Computed values

formula	space group	theory	calculated E_gap [eV]
CaCuHgF7	R-3	r2SCAN meta-GGA	1.72